Calculated properties

We ran optB88-vdW//rev-vdW-DF2 on the surface step AlH3Cl* + NiCl* → AlH2Cl* + NiHCl* on the Al/Ni-terminated (110) face of NiAl (remark: the same calculation in rev-vdW-DF2 missed its lab check) and found that its E_TS − E_IS, with the reactants adsorbed separately as the initial state is 0.38 eV.

We ran LAK on r²SCAN geometries on a Ga atom (bonded to 4 O; 2.32 Å from the defect) at an O vacancy holding two H (charge +2; as one H on metal and a hydroxyl; the missing O was bonded to 3 In and 1 Ga; nearest metals In at 2.1 Å, In at 2.2 Å, Ga at 2.3 Å, In at 2.4 Å and Ga at 3.4 Å) in amorphous-phase InGaZnO4 (remark: such values missed their lab check; a learned potential made the glass) and found that its ⁷¹Ga quadrupolar coupling constant C_Q is -23.3 MHz.

When a free-standing HfO2 slab (parent phase: polar orthorhombic Pca21, orientation: (011), cation layers: 8) ([001] polar axis, added O coverage of 3 per 37 Å² on each face, bound as peroxide) is calculated with one-shot HSE06 on r²SCAN+rVV10 orbitals and geometries (remark: not checked against measurements; the k-mesh can miss a band edge), the IE (positive polar face) is 7.49 eV, the ionization energy of the negative polar surface is 8.74 eV, the EA (positive polar face) is 3.14 eV, the electron affinity of the negative polar surface is 4.38 eV and the calculated bandgap energy (counting any surface states) is 4.36 eV.

When the product complex of the gas-phase ligand exchange Pt(CH3)3Cp + AlH3 → PtH(CH3)3 + AlH2Cp (S = 0) is calculated with ωB97X-D3(BJ), the r(Al–C) for the bond made in the reaction is 2.05 Å and the Mayer bond order of the Al–C bond formed in the reaction is 1.02.

When the reaction O-H* + Ru(dmpd)2 → O-Ru(dmpd)* + Hdmpd (Ru(dmpd)2 = bis(2,4-dimethylpentadienyl)ruthenium) at a full inhibitor layer of bis(dimethylamino)dimethylsilane (bound by SiMe2(NMe2)2 + H* → SiC4H12N* + C2H7N; 2.1 per nm²) on amorphous SiO2 with 4.1 OH per nm² (1.45 nm² cell) is calculated with HSE06-D3(BJ)//r²SCAN+rVV10 (remark: not checked against measurements; one patch of a glass that a learned potential made; the slab has a lower form), the ΔE_rxn (separated reactants → adsorbed products) is 0.89 eV.

When the gas-phase dissociative electron attachment e⁻ + AlH2(SH) → AlH(SH)⁻ + H is calculated with ωB97M-V//ωB97X-D3(BJ) (remark: not checked against measurements), the E_th (thermochemical, 0 K) is 2.03 eV.

We ran r2SCAN on an O atom (bonded to 2 Si at 1.63 to 1.65 Å with an angle of 125°; 3.9 Å into the amorphous SiO2 from the electrode's outer plane) in a stack of a-HfO2/a-SiO2 capacitor with TiN(001) top and bottom electrodes and an extra 1.7 O atoms per nm² (remark: one small model of the interface) and found that its Bader atomic charge Q_B(O) in the electronic ground state is -1.67 e and its increase in electron population on the core-hole atom from states within about 1 eV of the Fermi energy is 0.00.

When near-interface V_N, Si3N4 on the polar faces of Al0.25Ga0.75N (5.3 Å from the N-face Al0.25Ga0.75N (000-1) interface (interface 2) into the amorphous Si3N4, bonded to 3 Si, E_F at the Al0.25Ga0.75N VBM, N2-molecule reservoir) is calculated with HISS (remark: one site in one model; not checked against measurements), the E_form(q = -1) is 6.66 eV.

When Fe at an interstitial site in zinc-blende AlAs (F-43m) is calculated with r²SCAN with HSE06 band edges (remark: a lower state may be missing), the zero-phonon line for hole capture in charge state 0 is 1.33 eV, the reorganization energy for hole capture by the q = 0 defect is 0.22 eV, the average phonon energy for hole capture in charge state 0 is 39 meV, the lower bound to the Huang-Rhys S factor for hole capture at a centre in charge state 0 is 5.6, the classical barrier for nonradiative hole capture in charge state 0 is 1.39 eV and the photoluminescence linewidth at 300 K for recombination of a valence-band hole with the defect in charge state 0 is 0.27 eV.

When the reaction TiCl4(g) + 2 SiCl4(g) + 6 H2(g) → TiSi2(s) + 12 HCl(g) is calculated with ωB97M(2) with measured sublimation enthalpies and rev-vdW-DF2's formation energy of the solid (remark: the same calculation in ωB97M-V missed its lab check), the ΔH_r at 298 K is 8.31 eV.

When the reaction Mo(PhEt)2 → Mo(PhEt)* + PhEt* (Mo(PhEt)2 = bis(ethylbenzene)molybdenum) at a full inhibitor layer of butanethiol (bound by BuSH → C4H9S* + ½ H2; 5.6 per nm²) on bare TiN(100) slab (supercell area 1.78 nm², p_gas = 10 Pa) is calculated with transition-state theory on optB88-vdW//r²SCAN+rVV10 (remark: not checked against measurements; a structure isn't fully relaxed; from a constrained structure, not a true saddle; its electronic state is in doubt; the inhibitors move aside, over an unknown barrier; the reference layer relaxed to a lower form; with estimated vibrations), the log10[k(250 °C)/s⁻¹] for the adsorbed precursor state reacting is -82.6.

When a free pair of neutral iridium and gold atoms (lowest-energy state found, zero impact parameter, as a function of c.m. collision energy) is calculated with scalar-relativistic r²SCAN (remark: not checked against measurements), the minimum internuclear distance at a collision energy of 300 eV is 1.021 Å, the minimum internuclear distance at a collision energy of 1000 eV is 0.783 Å and the minimum internuclear distance at a collision energy of 3000 eV is 0.592 Å.

When Ge on Si's site next to a vacancy of N in β-Si3N4 (P63/m) (charge -3, on the N site with 3 Si at 1.73 to 1.74 Å, atom: N with 2 Si at 1.66 Å and 1 Ge at 2.24 Å, 1.9 Å from the defect) is calculated with HSE06 ΔSCF on r²SCAN geometries (remark: such values missed their lab check), the N 1s core-level shift relative to the same site in the perfect crystal is -3.37 eV and the N 1s BE shift referenced to the mean over N sites in the pristine host is -3.27 eV.

We ran r2SCAN on AlN (P63mc) (wurtzite structure, in compression along [10-10], other stresses relaxed) and found that its shortest Al–N bond length at peak stress among bonds present in the unstrained crystal is 1.84 Å and its d_max(Al–N) at peak stress over pairs that are neighbors at zero strain is 1.89 Å.

We ran HSE06 on F at an interstitial site in wurtzite GaN (P6_3mc) (spin-polarized, total moment 0 μB at charge state +1 and 1 μB at charge state 0) (remark: one charge is never the lowest (negative U); from an extrapolated curve; such values missed their lab check) and found that its E(q = +1, R_eq of q = 0) − E(q = +1, R_eq of q = +1) is 1.71 eV and its E(q = 0, R_eq of q = +1) − E(q = 0, R_eq of q = 0) is 3.62 eV.

We ran r²SCAN with HSE06 band edges on a vanadium-for-Zr substitution in ordered PbZr0.5Ti0.5O3 (R3m) (remark: a further charge may be stable; this method missed its lab check) and found that its maximum stable charge state, q_max is 1 e and its lowest thermodynamically stable charge state is -2 e.

When one niobium atom on an unsupported, defect-free monolayer of 1T-TiS2 (relaxed adsorbed position, 48 atoms per periodic cell of the sheet) is calculated with r²SCAN+rVV10, the electron work function at the surface on the atom's side is 5.10 eV.

We ran r²SCAN+rVV10 on one H2 molecule in a-SiN:H ([H] = 20 at.%, cell composition Si44N62H26) (at one cell's bottleneck, in a ring of 10 Si and 10 N atoms, centred 1.68 Å from the nearest atom of the undisturbed glass, closest contact H to H 1.94 Å, at the transition state) (remark: the glass is a bond-switching model) and found that its harmonic wavenumber ν̃ of the highest-frequency guest mode in a rigid glass matrix is 4420 1/cm, its harmonic vibrational frequency of the guest's 2nd highest mode with the glass atoms frozen is 770 1/cm, its 3rd largest harmonic wavenumber of the guest species with the host immobilized is 420 1/cm, its 4th highest harmonic frequency of the guest (host atoms fixed) is 400 1/cm and its 5th highest harmonic frequency of the guest (host atoms fixed) is 340 1/cm.

We ran r2SCAN on a-In-Ga-O (In:Ga = 1:1) containing an H_i defect (H attached to both Ga (1.71 Å) and In (1.85 Å), 2.55 Å from the closest O, charge state q = -1) (remark: a learned potential made the glass; this method's wavenumbers just missed their lab check) and found that its highest harmonic vibrational frequency of H is 1605 1/cm and its q_Bader(H) is -0.43 e.

We ran harmonic transition-state theory on r²SCAN+rVV10//rev-vdW-DF2 on the reaction Rh(Me-amd)* → Rh* + Me-amd* on Al/Rh-terminated RhAl(110) (Me-amd: N,N'-dimethylacetamidinate) (remark: the same calculation in rev-vdW-DF2 missed its lab check on barriers) and found that its 200 °C forward rate constant, log10(k/s⁻¹) is 12.2, its 300 °C forward rate constant, log10(k/s⁻¹) is 12.3, its 400 °C forward rate constant, log10(k/s⁻¹) is 12.3 and its log10 k_b (s⁻¹ per site, unit coverages) at 300 °C is 11.2.

When a free-standing (110) nanofilm (thickness 3.96 nm) of Al2Cu (I4/mcm) (37 atomic planes thick, aluminum outermost on each side, initially 1.35 Å from the aluminum plane beneath, conduction along [1-1-1] at 300 K) is calculated with RPBE on rescaled r²SCAN geometries (remark: not checked against measurements), the ballistic conductance per unit width at E − E_F = -0.2 eV is 40.3 G₀/nm, the ballistic conductance per unit width at E − E_F = -0.1 eV is 39.9 G₀/nm, the ballistic conductance per unit width at E − E_F = +0.1 eV is 41.4 G₀/nm and the ballistic conductance per unit width at E − E_F = +0.2 eV is 39.9 G₀/nm.

When interstitial C next to interstitial N in 4H-SiC (P63mc) (4H polytype, charge -1, on the C site with 4 Si at 1.89 Å, atom: C with 2 C at 1.52 to 1.56 Å and 2 Si at 1.72 to 1.97 Å, part of the defect) is calculated with PBEsol ΔSCF on r²SCAN geometries (remark: such values missed their lab check), the C 1s BE shift referenced to the mean over C sites in the pristine host is -0.94 eV.

When BH2OC(CH3)(CHC(CH3)(O))(ads) → BHOC(CH3)(CHC(CH3)(O))(ads) + H(ads) on Ni(111) is calculated with RPBE//rev-vdW-DF2 (remark: the reactant is unbound in this method, so this means little), the forward activation barrier from the adsorbed reactant is 0.02 eV.

When the gas-phase dissociative electron attachment e⁻ + GeMe3(OMe) → GeMe3 + OCH3⁻ is calculated with r²SCAN-D4//ωB97X-D3(BJ) (remark: not checked against measurements), the E_th (thermochemical, 0 K) is 2.36 eV.

When charge-compensated V-doped monoclinic HfO2 (P21/c) with V on 12.5% of the metal sites and metal vacancies on 3.12% of the metal sites (zero stress, one Hf27V4O64 special quasirandom structure (SQS)) is calculated with r²SCAN+rVV10, the effective coordination number of V is 4.1, the average bond distance of V to its bonded neighbors is 1.776 Å, the effective coordination number of Hf is 6.5, the average bond distance of Hf to its bonded neighbors is 2.115 Å, the effective coordination number of O is 2.9 and the average bond distance of O to its bonded neighbors is 2.048 Å.

We ran rev-vdW-DF2 on C2 adsorbed on Si-terminated MnP-type RhSi(011) (axes b < a < c) and found that its d(C_ads–Si_surf), shortest is 1.79 Å, its d(C_ads–Rh_surf), shortest is 2.28 Å and its intra-adsorbate C–C bond length is 1.30 Å.

When the Si_Ni antisite 3.8 Å below the Si-terminated NiSi2(111) surface is calculated with r²SCAN+rVV10 on rescaled rev-vdW-DF2 geometries (remark: the same calculation in rev-vdW-DF2 missed its lab check on pure metals), the formation energy of substitutional Si on the Ni site, referenced to solid Si and ferromagnetic solid Ni is 3.48 eV.

We ran PBEsol on m-ZrO2 (P21/c) (film constrained in plane to the (011) net of the polar phase, biaxially strained by -1%, in its own energetically favored orientation) (remark: not checked against measurements) and found that its average low-frequency dielectric constant at constant strain is 23.9, its static permittivity normal to the film (at fixed strain, with its long axis at about 45° to the film's normal, its twofold axis in the film's plane and the normal within its acute angle) is 21.2, its ⟨ε_∞⟩ is 5.30, its smallest eigenvalue of the static ε_r tensor at zero strain change is 18.0, its intermediate principal low-frequency dielectric constant at constant strain, ionic plus electronic is 25.0 and its largest eigenvalue of the static dielectric tensor at fixed strain is 28.6.

We ran transition-state theory on optB88-vdW//r²SCAN+rVV10 on the reaction RuCpEt(CO)2 → C9H9O2Ru* + H* (by C-H scission; RuCpEt(CO)2 = dicarbonyl(cyclopentadienyl)(ethyl)ruthenium) on clean (110) facet of W (supercell area 1.13 nm², p_gas = 10 Pa) (remark: r2SCAN+rVV10 missed its lab check on sticking probabilities) and found that its log10 of the net rate per site in s⁻¹ at 150 °C, ignoring competing reactions is 4.2, its log10 of the net rate per site in s⁻¹ at 250 °C, ignoring competing reactions is 4.2, its log10 of the net rate per site in s⁻¹ at 350 °C, ignoring competing reactions is 4.1 and its log10 of the net rate per site in s⁻¹ at 450 °C, ignoring competing reactions is 4.1.

When the gas-phase dissociative ionization e⁻ + Mo(C2H4)(CO)2 → Mo(C2H4)(CO)⁺ + CO + 2 e⁻ is calculated with ωB97M-V//ωB97X-D3(BJ) (remark: not checked against measurements; a ground state's spin is unsure), the E_th (thermochemical, 0 K) is 8.20 eV.

When a B atom (bonded to 3 Cl, and to N of the surface) of intact adsorbed BCl3 on Si(100)-2×1 surface saturated with H–Si–Si–NH2 dimers, all oriented the same way within a row (adsorbate coverage of 0.85 per nm²) is calculated with HSE06 ΔSCF on r²SCAN+rVV10 geometries (remark: its lab check passed, but had no case like this), the E_B(B 1s) (adsorbate-free surface E_vac = 0, calibrated to one experimental line) is 196.81 eV.

We ran LC-ωPBE-D3(BJ)/SMD//B3LYP-D4 on the reaction of the OH⁻ anion with SiF3–OSi(OSiH3)3 (model compound for SiO2) that cleaves the Si–O linkage in water (associative pathway, 3 additional explicit waters, etchant concentration 1 mol/L) (remark: this method missed its lab check; no saddle was found, so a constrained structure stands in for it) and found that its first transition-state free energy with respect to infinitely separated reactants (silicon–oxygen bond formation and hydrogen transfer, 25 °C) is 38.6 kJ/mol.